Calculated properties

DFT-PBEsol predicts that a Cl-on-O substitution in alpha-gallium oxide [#167] (charge state +1) has a chlorine–gallium distance for the 2 closest gallium neighbors of 2.22 Å, a radial force constant k_r between Cl and each of its 2 nearest Ga neighbours of 7.5 eV/Å², a chlorine–gallium separation for the 3rd to 4th closest neighbouring gallium atoms of 2.37 Å and a Cl–Ga stretching force constant for the 3rd to 4th nearest Ga atoms of 3.8 eV/Å².